Computed values

FeAlTeO6 [No. 113] by a study of an altermagnet's splitting in HSE06 (with r2SCAN's k-mesh correction) (remark: from a coarse k-mesh) -> HSE06-calculated average altermagnetic (AM) splitting of opposite-spin bands 0.133 eV
ZnFe3(P2O7)2 [No. 14] by a test of r2SCAN+U's magnetic order (no splitting calculated) (remark: not an altermagnet, but too close in energy to one to be ranked) -> HSE06-calculated average altermagnetic (AM) splitting of opposite-spin bands 0.000 eV
NH4CrI3 [No. 9] by a study of an altermagnet's splitting in HSE06 (with r2SCAN+rVV10's k-mesh correction) (remark: from a coarse k-mesh) -> HSE06-calculated average altermagnetic (AM) splitting of opposite-spin bands 0.046 eV
CrCl2 [Pnnm] by a test of r2SCAN+rVV10's magnetic order (no splitting calculated) -> HSE06-calculated average altermagnetic (AM) splitting of opposite-spin bands 0.000 eV